{"compound": "Sr2(HF2)F5", "space_group": "P-3m1", "system": "start: HSE06", "method": "GW (G₀W₀@HSE06)", "calculated energy band gap [eV]": 7.7}